DFT results

Within transition-state theory with Eckart tunneling on r2SCAN-D4//ωB97X-D3(BJ), the abstraction RuCl4(g) + SiH3(g) → RuCl3(g) + SiH3Cl(g) (remark: not checked against measurements; in ωB97M-V at 300 °C it's limited by collisions, so only an upper bound; a ground state's spin is unsure; needs a change of spin, so may be far slower; overstated, as the saddle lies below the reactants) is found to have a log₁₀(k_∞/cm³ molecule⁻¹ s⁻¹) at 100 °C for the quartet pathway of -9.4, a log₁₀(k_∞/cm³ molecule⁻¹ s⁻¹) at 200 °C for the quartet pathway of -9.3, a log₁₀(k_∞/cm³ molecule⁻¹ s⁻¹) at 300 °C for the quartet pathway of -9.3 and a log₁₀(k_∞/cm³ molecule⁻¹ s⁻¹) at 400 °C for the quartet pathway of -9.2.

Within transition-state theory with Eckart tunneling on CCSD(T)//ωB97X-D3(BJ), RhCl3 + N2H4 → Rh(NH2NH)Cl2 + HCl (gas-phase protonolysis) (remark: the same calculation in ωB97M-V missed its lab check on rates; in ωB97M-V at 300 °C it's limited by collisions, so only an upper bound; a ground state's spin is unsure; overstated, as the saddle lies below the reactants; its basis overbinds saddles with such heavy atoms, so the barrier is probably too low) is found to have a log₁₀ of the rate coefficient in cm³ molecule⁻¹ s⁻¹ at 100 °C in the high-pressure limit of -9.4, a log₁₀ of the rate coefficient in cm³ molecule⁻¹ s⁻¹ at 200 °C in the high-pressure limit of -9.3, a log₁₀ of the rate coefficient in cm³ molecule⁻¹ s⁻¹ at 300 °C in the high-pressure limit of -9.3 and a log₁₀ of the rate coefficient in cm³ molecule⁻¹ s⁻¹ at 400 °C in the high-pressure limit of -9.2.

Within transition-state theory with Eckart tunneling on r2SCAN-D4//ωB97X-D3(BJ), the gas-phase reaction Ru(EtCp)(dmpd) + Si(OH)(NH2)3 → Ru(OSi(NH2)3)(EtCp) + Hdmpd (second reactant: a molecular model of a silanol on nitride; surface modeled: silicon nitride; Hdmpd: 2,4-dimethyl-1,3-pentadiene, dmpd: 2,4-dimethylpentadienyl) (remark: not checked against measurements; part of the path wasn't followed, so the barrier may be higher) is found to have a log₁₀ of the rate coefficient in cm³ molecule⁻¹ s⁻¹ at 100 °C in the high-pressure limit of -24.5, a log₁₀ of the rate coefficient in cm³ molecule⁻¹ s⁻¹ at 200 °C in the high-pressure limit of -22.6, a log₁₀ of the rate coefficient in cm³ molecule⁻¹ s⁻¹ at 300 °C in the high-pressure limit of -21.5 and a log₁₀ of the rate coefficient in cm³ molecule⁻¹ s⁻¹ at 400 °C in the high-pressure limit of -20.8.

Ga(CH3)3 + SiHCl3 → Ga(SiCl3)(CH3)2 + CH4 (silylation, gas phase) was studied in transition-state theory with Eckart tunneling on r2SCAN-D4//ωB97X-D3(BJ) (remark: not checked against measurements), where its log₁₀ of the rate coefficient in cm³ molecule⁻¹ s⁻¹ at 100 °C in the high-pressure limit equals -28.8, its log₁₀ of the rate coefficient in cm³ molecule⁻¹ s⁻¹ at 200 °C in the high-pressure limit equals -25.9, its log₁₀ of the rate coefficient in cm³ molecule⁻¹ s⁻¹ at 300 °C in the high-pressure limit equals -23.9 and its log₁₀ of the rate coefficient in cm³ molecule⁻¹ s⁻¹ at 400 °C in the high-pressure limit equals -22.5.

the gas-phase oxidative addition of H2 to RhCl(CO) to form RhH2Cl(CO) was studied in transition-state theory with Eckart tunneling on PW6B95-D3(BJ)//ωB97X-D3(BJ) (remark: the same calculation in ωB97M-V missed its lab check on rates; spin-contaminated; needs a change of spin, so may be far slower; may be far slower at low pressure), where its log10 of the high-pressure-limit rate constant (cm³ molecule⁻¹ s⁻¹) for the singlet pathway at 100 °C equals -11.3, its log10 of the high-pressure-limit rate constant (cm³ molecule⁻¹ s⁻¹) for the singlet pathway at 200 °C equals -10.7, its log10 of the high-pressure-limit rate constant (cm³ molecule⁻¹ s⁻¹) for the singlet pathway at 300 °C equals -10.3 and its log10 of the high-pressure-limit rate constant (cm³ molecule⁻¹ s⁻¹) for the singlet pathway at 400 °C equals -10.0.

Within transition-state theory with Eckart tunneling on PBE0-D3(BJ)//ωB97X-D3(BJ) (ωB97X-V for some structures), the gas-phase reaction MoOCl4 + Si(OH)2(OSiH3)2 → Mo(OSi(OH)(OSiH3)2)(OH)Cl4 (second reactant: a molecular model of a geminal silanol; surface modeled: silica) (remark: not checked against measurements) is found to have a log₁₀ of the rate coefficient in cm³ molecule⁻¹ s⁻¹ at 100 °C in the high-pressure limit of -27.8, a log₁₀ of the rate coefficient in cm³ molecule⁻¹ s⁻¹ at 200 °C in the high-pressure limit of -25.5, a log₁₀ of the rate coefficient in cm³ molecule⁻¹ s⁻¹ at 300 °C in the high-pressure limit of -23.9 and a log₁₀ of the rate coefficient in cm³ molecule⁻¹ s⁻¹ at 400 °C in the high-pressure limit of -22.8.

Within transition-state theory with Eckart tunneling on PBE0-D3(BJ)//ωB97X-D3(BJ), the gas-phase silylation IrCl(CO)3 + SiH4 → Ir(SiH3)(CO)3 + HCl (remark: not checked against measurements) is found to have a log₁₀ of the rate coefficient in cm³ molecule⁻¹ s⁻¹ at 100 °C in the high-pressure limit of -20.6, a log₁₀ of the rate coefficient in cm³ molecule⁻¹ s⁻¹ at 200 °C in the high-pressure limit of -19.0, a log₁₀ of the rate coefficient in cm³ molecule⁻¹ s⁻¹ at 300 °C in the high-pressure limit of -18.0 and a log₁₀ of the rate coefficient in cm³ molecule⁻¹ s⁻¹ at 400 °C in the high-pressure limit of -17.2.

TiF4 + Si2Cl6 → Ti(SiCl3)F3 + SiCl3F (silylation, gas phase) was studied in transition-state theory with Eckart tunneling on r2SCAN-D4//ωB97X-D3(BJ) (remark: not checked against measurements; a far lower saddle may exist; another path may be far faster), where its log₁₀ of the rate coefficient in cm³ molecule⁻¹ s⁻¹ at 100 °C in the high-pressure limit equals -41.3, its log₁₀ of the rate coefficient in cm³ molecule⁻¹ s⁻¹ at 200 °C in the high-pressure limit equals -35.7, its log₁₀ of the rate coefficient in cm³ molecule⁻¹ s⁻¹ at 300 °C in the high-pressure limit equals -32.0 and its log₁₀ of the rate coefficient in cm³ molecule⁻¹ s⁻¹ at 400 °C in the high-pressure limit equals -29.4.

Within transition-state theory with Eckart tunneling on r2SCAN-D4//ωB97X-D3(BJ), the gas-phase reaction HfCpCl3 + Si(OH)2(OSiH3)2 → Hf(OSi(OH)(OSiH3)2)Cl3 + CpH (second reactant: a molecular model of a geminal silanol; surface modeled: silica) (remark: not checked against measurements; another of the model's groups binds in the highest saddle, which may lie too low; part of the path wasn't followed, so the barrier may be higher) is found to have a log₁₀ of the rate coefficient in cm³ molecule⁻¹ s⁻¹ at 100 °C in the high-pressure limit of -21.8, a log₁₀ of the rate coefficient in cm³ molecule⁻¹ s⁻¹ at 200 °C in the high-pressure limit of -21.0, a log₁₀ of the rate coefficient in cm³ molecule⁻¹ s⁻¹ at 300 °C in the high-pressure limit of -20.5 and a log₁₀ of the rate coefficient in cm³ molecule⁻¹ s⁻¹ at 400 °C in the high-pressure limit of -20.1.

Within transition-state theory with Eckart tunneling on r2SCAN-D4//ωB97X-D3(BJ), the gas-phase reaction CH3C(O)OH + Si(OCH3)(OSiH3)3 → CH3OH + Si(OSiH3)3(OC(O)(CH3)) (second reactant: a molecular model of a methoxy group; surface modeled: silica) (remark: not checked against measurements) is found to have a log₁₀ of the rate coefficient in cm³ molecule⁻¹ s⁻¹ at 100 °C in the high-pressure limit of -20.8, a log₁₀ of the rate coefficient in cm³ molecule⁻¹ s⁻¹ at 200 °C in the high-pressure limit of -20.1, a log₁₀ of the rate coefficient in cm³ molecule⁻¹ s⁻¹ at 300 °C in the high-pressure limit of -19.5 and a log₁₀ of the rate coefficient in cm³ molecule⁻¹ s⁻¹ at 400 °C in the high-pressure limit of -19.1.

the gas-phase ligand exchange Pt(MeCp)(CH3)3 + AlH3 → PtH(CH3)3 + AlH2(MeCp) was studied in transition-state theory with Eckart tunneling on r2SCAN-D4//ωB97X-D3(BJ) (remark: not checked against measurements; the pair may be trapped as a complex), where its log₁₀ of the rate coefficient in cm³ molecule⁻¹ s⁻¹ at 100 °C in the high-pressure limit equals -16.8, its log₁₀ of the rate coefficient in cm³ molecule⁻¹ s⁻¹ at 200 °C in the high-pressure limit equals -14.7, its log₁₀ of the rate coefficient in cm³ molecule⁻¹ s⁻¹ at 300 °C in the high-pressure limit equals -14.0 and its log₁₀ of the rate coefficient in cm³ molecule⁻¹ s⁻¹ at 400 °C in the high-pressure limit equals -13.9.

ZnCl2 + Si2H6 → Zn(SiH3)Cl + SiH3Cl (silylation, gas phase) was studied in transition-state theory with Eckart tunneling on PW6B95-D3(BJ)//ωB97X-D3(BJ) (remark: not checked against measurements), where its log₁₀ of the rate coefficient in cm³ molecule⁻¹ s⁻¹ at 100 °C in the high-pressure limit equals -28.3, its log₁₀ of the rate coefficient in cm³ molecule⁻¹ s⁻¹ at 200 °C in the high-pressure limit equals -25.1, its log₁₀ of the rate coefficient in cm³ molecule⁻¹ s⁻¹ at 300 °C in the high-pressure limit equals -23.0 and its log₁₀ of the rate coefficient in cm³ molecule⁻¹ s⁻¹ at 400 °C in the high-pressure limit equals -21.4.

Within transition-state theory with Eckart tunneling on ωB97M-V//ωB97X-D3(BJ), the gas-phase reaction HfI4 + Si(OCH3)(OSiH3)3 → Hf(CH3O)I3 + SiI(OSiH3)3 (second reactant: a molecular model of a methoxy group; surface modeled: silica) (remark: not checked against measurements; another of the model's groups binds in the highest saddle, which may lie too low; overstated, as the saddle lies below the reactants) is found to have a log₁₀ of the rate coefficient in cm³ molecule⁻¹ s⁻¹ at 100 °C in the high-pressure limit of -18.3, a log₁₀ of the rate coefficient in cm³ molecule⁻¹ s⁻¹ at 200 °C in the high-pressure limit of -18.2, a log₁₀ of the rate coefficient in cm³ molecule⁻¹ s⁻¹ at 300 °C in the high-pressure limit of -18.0 and a log₁₀ of the rate coefficient in cm³ molecule⁻¹ s⁻¹ at 400 °C in the high-pressure limit of -17.9.

Within transition-state theory with Eckart tunneling on r2SCAN-D4//ωB97X-D3(BJ), TiBr4 + SiHCl3 → Ti(SiCl3)Br3 + HBr (silylation, gas phase) (remark: not checked against measurements) is found to have a log₁₀ of the rate coefficient in cm³ molecule⁻¹ s⁻¹ at 100 °C in the high-pressure limit of -41.9, a log₁₀ of the rate coefficient in cm³ molecule⁻¹ s⁻¹ at 200 °C in the high-pressure limit of -35.9, a log₁₀ of the rate coefficient in cm³ molecule⁻¹ s⁻¹ at 300 °C in the high-pressure limit of -32.0 and a log₁₀ of the rate coefficient in cm³ molecule⁻¹ s⁻¹ at 400 °C in the high-pressure limit of -29.3.

Within transition-state theory with Eckart tunneling on r2SCAN-D4//ωB97X-D3(BJ), the gas-phase oxidative addition Co(CH2CHCH2)(CO)2 + H2 → CoH2(CH2CHCH2)(CO)2 (remark: the same calculation in ωB97M-V missed its lab check on rates; may be far slower at low pressure) is found to have a log₁₀ of the rate coefficient in cm³ molecule⁻¹ s⁻¹ at 100 °C in the high-pressure limit of -14.8, a log₁₀ of the rate coefficient in cm³ molecule⁻¹ s⁻¹ at 200 °C in the high-pressure limit of -14.3, a log₁₀ of the rate coefficient in cm³ molecule⁻¹ s⁻¹ at 300 °C in the high-pressure limit of -13.9 and a log₁₀ of the rate coefficient in cm³ molecule⁻¹ s⁻¹ at 400 °C in the high-pressure limit of -13.6.

Within transition-state theory with Eckart tunneling on r2SCAN-D4//ωB97X-D3(BJ), the gas-phase reaction WCl5 + SiH(OSiH3)3 → W(Si(OSiH3)3)Cl4 + HCl (second reactant: a molecular model of a hydride; surface modeled: silica) (remark: not checked against measurements; another of the model's groups binds in the highest saddle, which may lie too low; strong spin-orbit coupling is left out) is found to have a log₁₀ of the rate coefficient in cm³ molecule⁻¹ s⁻¹ at 100 °C in the high-pressure limit of -29.8, a log₁₀ of the rate coefficient in cm³ molecule⁻¹ s⁻¹ at 200 °C in the high-pressure limit of -26.7, a log₁₀ of the rate coefficient in cm³ molecule⁻¹ s⁻¹ at 300 °C in the high-pressure limit of -24.7 and a log₁₀ of the rate coefficient in cm³ molecule⁻¹ s⁻¹ at 400 °C in the high-pressure limit of -23.2.

the gas-phase reaction Hf(CH3O)3Cp + cyclo[CH2SiH2CH2SiH2] → Hf(CH2SiH2CH2SiH2(cyclo[CHCHCHCHCH]))(CH3O)3 (second reactant: a molecular model of a carbosilane ring of two Si; surface modeled: a low-k organosilicate) was studied in transition-state theory with Eckart tunneling on PBE0-D3(BJ)//ωB97X-D3(BJ) (remark: not checked against measurements; another of the model's groups binds in the highest saddle, which may lie too low), where its log₁₀ of the rate coefficient in cm³ molecule⁻¹ s⁻¹ at 100 °C in the high-pressure limit equals -39.7, its log₁₀ of the rate coefficient in cm³ molecule⁻¹ s⁻¹ at 200 °C in the high-pressure limit equals -34.7, its log₁₀ of the rate coefficient in cm³ molecule⁻¹ s⁻¹ at 300 °C in the high-pressure limit equals -31.4 and its log₁₀ of the rate coefficient in cm³ molecule⁻¹ s⁻¹ at 400 °C in the high-pressure limit equals -29.1.

Within transition-state theory with Eckart tunneling on CCSD(T)//ωB97X-D3(BJ), TiBr4 + N2H4 → Ti(NH2NH)Br3 + HBr (gas-phase protonolysis) (remark: the same calculation in ωB97M-V missed its lab check on rates; one step's saddle wasn't found in DFT; its basis overbinds saddles with such heavy atoms, so the barrier is probably too low) is found to have a log₁₀ of the rate coefficient in cm³ molecule⁻¹ s⁻¹ at 100 °C in the high-pressure limit of -13.5, a log₁₀ of the rate coefficient in cm³ molecule⁻¹ s⁻¹ at 200 °C in the high-pressure limit of -13.6, a log₁₀ of the rate coefficient in cm³ molecule⁻¹ s⁻¹ at 300 °C in the high-pressure limit of -13.6 and a log₁₀ of the rate coefficient in cm³ molecule⁻¹ s⁻¹ at 400 °C in the high-pressure limit of -13.6.

Within transition-state theory with Eckart tunneling on PW6B95-D3(BJ)//ωB97X-D3(BJ), the gas-phase reaction Hf(CH3O)3Cp + B(OH)(OSiH3)2 → Hf(OB(OSiH3)2)(CH3O)3 + CpH (second reactant: a molecular model of boron's hydroxyl; surface modeled: silica) (remark: not checked against measurements; another of the model's groups binds in the highest saddle, which may lie too low; part of the path wasn't followed, so the barrier may be higher) is found to have a log₁₀ of the rate coefficient in cm³ molecule⁻¹ s⁻¹ at 100 °C in the high-pressure limit of -23.6, a log₁₀ of the rate coefficient in cm³ molecule⁻¹ s⁻¹ at 200 °C in the high-pressure limit of -22.3, a log₁₀ of the rate coefficient in cm³ molecule⁻¹ s⁻¹ at 300 °C in the high-pressure limit of -21.3 and a log₁₀ of the rate coefficient in cm³ molecule⁻¹ s⁻¹ at 400 °C in the high-pressure limit of -20.6.

the gas-phase reaction Al(CH3CH(CH3)O)(CH3)2 + HOSiH2OSiH2OH → Al(OSiH2OSiH2OH)(CH3CH(CH3)O)(CH3) + CH4 (second reactant: a molecular model of a pair of neighbouring silanols; surface modeled: silica) was studied in transition-state theory with Eckart tunneling on PBE0-D3(BJ)//ωB97X-D3(BJ) (remark: not checked against measurements; a proton relay through the neighboring OH wasn't searched, and can be far lower; overstated, as the saddle lies below the reactants), where its log₁₀ of the rate coefficient in cm³ molecule⁻¹ s⁻¹ at 100 °C in the high-pressure limit equals -9.7, its log₁₀ of the rate coefficient in cm³ molecule⁻¹ s⁻¹ at 200 °C in the high-pressure limit equals -10.9, its log₁₀ of the rate coefficient in cm³ molecule⁻¹ s⁻¹ at 300 °C in the high-pressure limit equals -12.1 and its log₁₀ of the rate coefficient in cm³ molecule⁻¹ s⁻¹ at 400 °C in the high-pressure limit equals -12.9.

the gas-phase silylation Cu(acac)2 + Si2H6 → Cu(SiH3)(acac) + SiH3OC(CH3)(CHC(CH3)(O)) (acac: acetylacetonate) was studied in transition-state theory with Eckart tunneling on ωB97M-V//ωB97X-D3(BJ) (remark: not checked against measurements), where its log₁₀ of the rate coefficient in cm³ molecule⁻¹ s⁻¹ at 100 °C in the high-pressure limit equals -31.5, its log₁₀ of the rate coefficient in cm³ molecule⁻¹ s⁻¹ at 200 °C in the high-pressure limit equals -27.8, its log₁₀ of the rate coefficient in cm³ molecule⁻¹ s⁻¹ at 300 °C in the high-pressure limit equals -25.5 and its log₁₀ of the rate coefficient in cm³ molecule⁻¹ s⁻¹ at 400 °C in the high-pressure limit equals -23.8.

the gas-phase reaction HCl + SiF(OSiH3)3 → HF + SiCl(OSiH3)3 (second reactant: a molecular model of a fluoride; surface modeled: silica) was studied in transition-state theory with Eckart tunneling on r2SCAN-D4//ωB97X-D3(BJ) (remark: not checked against measurements), where its log₁₀ of the rate coefficient in cm³ molecule⁻¹ s⁻¹ at 100 °C in the high-pressure limit equals -35.5, its log₁₀ of the rate coefficient in cm³ molecule⁻¹ s⁻¹ at 200 °C in the high-pressure limit equals -30.8, its log₁₀ of the rate coefficient in cm³ molecule⁻¹ s⁻¹ at 300 °C in the high-pressure limit equals -27.8 and its log₁₀ of the rate coefficient in cm³ molecule⁻¹ s⁻¹ at 400 °C in the high-pressure limit equals -25.6.

the gas-phase abstraction Ru(chd)(CO)3 + H → Ru(cyclo[CH2CHCHCHCHCH])(CO)3 + H2 (chd: 1,3-cyclohexadiene) was studied in transition-state theory with Eckart tunneling on PW6B95-D3(BJ)//ωB97X-D3(BJ) (remark: not checked against measurements), where its log₁₀ of the rate coefficient in cm³ molecule⁻¹ s⁻¹ at 100 °C in the high-pressure limit equals -11.3, its log₁₀ of the rate coefficient in cm³ molecule⁻¹ s⁻¹ at 200 °C in the high-pressure limit equals -11.2, its log₁₀ of the rate coefficient in cm³ molecule⁻¹ s⁻¹ at 300 °C in the high-pressure limit equals -11.0 and its log₁₀ of the rate coefficient in cm³ molecule⁻¹ s⁻¹ at 400 °C in the high-pressure limit equals -10.9.

Within transition-state theory with Eckart tunneling on CCSD(T)//ωB97X-D3(BJ), the formation of RuO2(NH2O)(OH) from RuO4 and NH3 via gas-phase addition (remark: not checked against measurements; a large T1 diagnostic; part of the path wasn't followed, so the barrier may be higher; may be far slower at low pressure; its basis overbinds saddles with such heavy atoms, so the barrier is probably too low) is found to have a log₁₀ of the rate coefficient in cm³ molecule⁻¹ s⁻¹ at 100 °C in the high-pressure limit of -26.7, a log₁₀ of the rate coefficient in cm³ molecule⁻¹ s⁻¹ at 200 °C in the high-pressure limit of -23.8, a log₁₀ of the rate coefficient in cm³ molecule⁻¹ s⁻¹ at 300 °C in the high-pressure limit of -21.8 and a log₁₀ of the rate coefficient in cm³ molecule⁻¹ s⁻¹ at 400 °C in the high-pressure limit of -20.4.